Simulation summary

Within rSCAN, simple cubic Sb (at 3 GPa) is found to have a calculated electronic band gap of 0.00 eV. As measured, Sb (amorphous) at ambient pressure has a band gap of 0.1 eV.
AlGaN2 (space group R3m) (+1% biaxial strain in the (0001) plane) was studied in HSE06@PBE, where its calculated electronic band gap equals 3.70 eV.